1. orthorhombic IrGaGe₂ (space group #63): HSEsol density of states N(E) averaged over approximately EF ± 0.2 eV 0.163 states/eV per atom
2. tetragonal SrIn₈ (space group #139): LDA (VWN) density of states N(E) averaged over approximately EF ± 0.4 eV 0.449 states/eV per atom